compound, system, functional, remark, shortest Ir-Ir bond distance [Å], length of the longest iridium–iridium bond [Å], r(Ir_surf–O_ads) [Å]
0.25 ML O(fcc)/Ir(111)-(2×2), "surface Ir atom (bonded to 9 Ir, and to O of the adsorbate; 1.2 Å below the adsorbate-free surface's top heavy atom; one of 2 alike) beside reacted Si(OEt)4 (split into C6H15O3Si (on Ir and O) and C2H5O (on Ir)), coverage = 0.98/nm2", r2SCAN+rVV10, other products may be lower, 2.66, 2.79, 2.20